Q: What does rev-vdW-DF2 give for WCl5 on the bare titanium (0001) surface (molecularly adsorbed at 0.84 per nm²) (remark: the program warned about an electronic state; at best metastable, as a reacted form is lower in r2SCAN+rVV10)?
A: The d_min(W_ads-Ti_surf) is 2.54 Å.